## ZnSe (F-43m), As on Se's site at the intrinsic stacking fault on (111), charge -1
DFT (r2SCAN) results
Bader charge of As (on the site nearest the fault plane): -0.82 e
distance from As to its nearest atom (on the site nearest the fault plane): 2.36 Å
Bader charge of As (far from the fault): -0.81 e
distance from As to its nearest atom (far from the fault): 2.356 Å

## zinc-blende AsGa (F$\bar{4}$3m, cubic), N$_\text{As}$–Si$_\text{Ga}$ pair, charge state -1
DFT (r2SCAN) results
Bader charge of As (mean over 2 atoms 2.7 Å from the defect's centre): -0.67 e
Bader charge of Ga (mean over 2 atoms 2.9 Å from the defect's centre): 0.92 e
Bader charge of As (one atom 2.9 Å from the defect's centre): -0.58 e
Bader charge of Ga (one atom 3.0 Å from the defect's centre): 0.55 e
Bader charge of Ga (mean over 2 atoms 4.1 Å from the defect's centre): 0.64 e
Bader charge of Ga (mean over 2 atoms 4.2 Å from the defect's centre): 0.65 e

## Mo (Im$\bar{3}$m, cubic), As replacing Mo at the peak of the γ-surface path for a 1/2[1$\bar{1}$1] displacement on (110)
DFT (r2SCAN) results
Bader charge of As (on the site nearest the fault plane): -0.86 e
distance from As to its nearest atom (on the site nearest the fault plane): 2.682 Å
Bader charge of As (far from the fault): -0.85 e
distance from As to its nearest atom (far from the fault): 2.747 Å
relaxation volume (far from the fault): -1.5 Å³

## α-quartz O$_2$Si (P3$_2$21, trigonal), As$_\text{Si}$–Hf$_\text{Si}$ pair, charge +1, atom: As with 4 O at 1.67 to 1.68 Å, part of the defect
DFT (r2SCAN) results
Bader charge of As (ground state): 2.81 e